| crystal | symmetry | case | functional | result |
|---|---|---|---|---|
| HfV3N4 | I4/mmm | - | r²SCAN+D3(BJ) | electronic density of states near the Fermi level (within about 0.2 eV) 0.814 states/eV per atom |
| V2FePd5 | I4/mmm | - | PBEsol | electronic density of states near the Fermi level (within about 0.2 eV) 1.052 states/eV per atom; DOS spin polarization near E_F -19.18 %; G_Hill 84.49 GPa; polycrystalline Young's modulus (Hill) 223.0 GPa; elastic constant C11 268.3 GPa; elastic constant C12 189.4 GPa |
| FeB (iron monoboride) | No. 187 | (11-20) plane strained biaxially by +0.75% | PBEsol | electronic density of states near the Fermi level (within about 0.2 eV) 0.449 states/eV per atom; average v_F 3.557 10⁵ m/s; energy relative to the unstrained structure 1.704 meV/atom; mean in-plane stress (negative in compression) 4.607 GPa |
| Sn₂TaSe₄Te₂ | No. 12 | biaxially strained by +1% in the (001) plane, cell otherwise fixed | r²SCAN+D3(BJ) | electronic density of states near the Fermi level (within about 0.2 eV) 0.317 states/eV per atom |
| WRu₂Zn | No. 225 | pressure: 7.5 GPa | LAK | electronic density of states near the Fermi level (within about 0.2 eV) 0.101 states/eV per atom |
| Ta₆Te₃S | No. 38 | [010] axis strained uniaxially by -1% | optB86b-vdW | electronic density of states near the Fermi level (within about 0.2 eV) 0.606 states/eV per atom |
| SrAlB₂O₆ | No. 148 | cell parameters taken from SrInB₂O₆ | r2SCAN | electronic density of states near the Fermi level (within about 0.2 eV) 0.485 states/eV per atom |
| Ti₄PN₂S | No. 187 | - | SCAN | electronic density of states near the Fermi level (within about 0.2 eV) 0.390 states/eV per atom |